Calculated properties

We ran r2SCAN on a Fe-for-Ru substitution (site 3 of 3) in MgY<sub>6</sub>Ru<sub>5</sub> (C2/m, no. 12) (site fraction 1/10) and found that its lattice constant a is 8.478 Å, its lattice constant b is 14.59 Å, its lattice constant c is 4.885 Å, its mean distance from the doped site to its 8 nearest neighbours is 2.997 Å and its change in volume per atom is 0.843 %.
We ran LDA on Cu<sub>2</sub>Au<sub>2</sub>InSb (Imm2, no. 44) and found that its density of states within about 0.4 eV of the Fermi level is 0.290 states/eV per atom.
When TaW4Mo4 (I4/mmm) is calculated with r2SCAN, the volume is 16.0 Å³/atom.
When the (010) surface of RbGaP (C2/m, no. 12) (9.9-Å-thick slab) is calculated with N12-SX, the electron affinity is 1.30 eV.
When a slab cut parallel to the (100) plane of MnCo<sub>4</sub>Ni<sub>4</sub> (~11 Å thick, indexed on the ordered crystal's axes) is calculated with HSEsol, the theoretical band gap is 0.00 eV.
We ran r2SCAN on ordered In<sub>0.2</sub>Al<sub>0.8</sub>P (I-4, no. 82) and found that its formation energy is -0.67 eV/atom.
When Cl substituting for F (site 1 of 2) in AgBF4 (Cmcm) (1 in 24) is calculated with r2SCAN, the lattice constant a is 6.983 Å, the lattice constant b is 6.446 Å, the lattice constant c is 7.247 Å, the mean distance from the doped site to its nearest neighbour is 1.908 Å and the change in volume per atom is 2.502 %.
When a slab cut parallel to the (001) plane of Na<sub>2</sub>TiO<sub>3</sub> (~8 Å thick, outermost Na replaced by Li) is calculated with r2SCAN, the electron affinity is 2.57 eV.
When Hf<sub>2</sub>Zr<sub>2</sub>SO<sub>5</sub> (P1, no. 1) is calculated with r2SCAN, the mean distance from O to its 4 nearest neighbours is 2.208 Å.
We ran HSE06+D3(BJ) on a freestanding sheet of InGaS<sub>3</sub> (Cmc2<sub>1</sub>, no. 36) (1-layer-thick film) and found that its electron affinity is 4.29 eV.
When the (100) surface of FeCo<sub>5</sub>Ni<sub>2</sub> (I4/mmm, no. 139) (3.5-Å-thick slab) is calculated with r2SCAN, the surface energy is 2.40 J/m2.
When a freestanding sheet of InS (R-3m, no. 166) (4 layers thick) is calculated with PET-MAD-S 1.6+D3(BJ) (machine-learned potential), the cleavage energy is 0.32 J/m2.
We ran r2SCAN on the (001) surface of Y<sub>2</sub>GeAs (Cmcm, no. 63) (4.0-Å-thick slab) and found that its ionization energy is 3.04 eV.
We ran PBEsol on a neutral Zr monovacancy in Zr<sub>2</sub>PdNiCu<sub>2</sub>Ga<sub>2</sub> (P-4m2, no. 115) (supercell size: 32 atoms) and found that its density of states within about 0.4 eV of the Fermi level is 0.495 states/eV per atom.
When the (110) surface of RuWO<sub>5</sub> (Amm2, no. 38) (5.4-Å-thick slab) is calculated with r2SCAN, the electron affinity is 6.10 eV.
When a Ga-for-Zn substitution (site 1 of 5) in zeta phase FeZn<sub>13</sub> (7.69% Ga-doped) is calculated with PBEsol+DMFT, the largest lasting moment of a d shell in the paramagnet is 0.247 μB and the largest instantaneous moment of a d shell is 1.659 μB.
We ran r2SCAN+D3(BJ) on a neutral Si monovacancy in K<sub>2</sub>Mg<sub>2</sub>Si<sub>2</sub>O<sub>7</sub> (P-31m, no. 162) (supercell size: 39 atoms, reference: pure elements) and found that its formation energy is 14.86 eV.
When the (010) surface of Sn6S2SeTe3 (C2/m) (19.3 Å film) is calculated with PBEsol, the work function is 4.20 eV.
We ran PBEsol on VOs (Pm-3m, no. 221) and found that its lattice constant a is 2.989 Å, its density is 14.99 g/cm³, its mean distance to the nearest neighbour is 2.589 Å and its mean distance from Os to its 8 nearest neighbours is 2.589 Å.
When the (001) surface of Au<sub>5</sub>Ag<sub>2</sub> (C2/c, no. 15) (3.7-Å-thick slab) is calculated with r2SCAN, the work function is 4.65 eV.
When V substituting for Ta in Mn2Ta2O7 (C2/m) (1 in 6) is calculated with HSE06 (remark: not the ground state), the substitution energy is 1.46 eV.
When the (110) surface of TiTaIr2 (P4/mmm) (8.2 Å film) is calculated with PBEsol, the surface energy is 2.82 J/m2.
When CsTlK<sub>2</sub>S<sub>2</sub> (Pmn2<sub>1</sub>, no. 31) is calculated with SevenNet-l3i5 (machine-learned potential), the formation energy is -0.92 eV/atom.
We ran BEEF-vdW on the (110) surface of MgCu2SiS2Se2 (Fmm2) (11.0 Å film) and found that its ionization energy is 5.72 eV.
When Ba2Cu4Zn5 (C2/m) is calculated with PET-OMat-S (machine-learned potential), the bulk modulus is 44 GPa.
We ran r2SCAN on the (10-10) surface of NiWP<sub>2</sub> (P6<sub>3</sub>/mmc, no. 194) (14.4-Å-thick slab) and found that its work function is 5.07 eV.
When K<sub>6</sub>Na<sub>6</sub>Bi<sub>3</sub>Sb (Cm, no. 8) is calculated with SG4 (remark: doubtful: it includes the strain energy of another functional's geometry), the formation energy is -0.34 eV/atom.
We ran HSE06 on FrGaS2 (C2/c) and found that its theoretical smallest direct gap is 4.022 eV.
When the (10-10) surface of TaCo (P6<sub>3</sub>/mmc, no. 194) (12.9-Å-thick slab) is calculated with r2SCAN, the density of states within about 0.2 eV of the Fermi level is 1.208 states/eV per atom.
When In<sub>4</sub>Ga<sub>3</sub>Sb<sub>7</sub> (Imm2, no. 44) is calculated with HSE06, the theoretical widest gap near the Fermi level is 0.333 eV and the theoretical gap between filled and empty levels is 0.333 eV.
We ran HSE12 on a neutral Al vacancy (next to 5 Al, 1 Cu and 4 Pt) in Pt2CuAl3 (P-4m2) (24-atom cell) and found that its density of states within about 0.4 eV of the Fermi level is 0.303 states/eV per atom.
We ran PET-OMAD-S (machine-learned potential) on a Mg-for-Zn substitution in ZnSn<sub>2</sub> (I4/mcm, no. 140) (site fraction 1/8) and found that its substitution energy is -0.38 eV.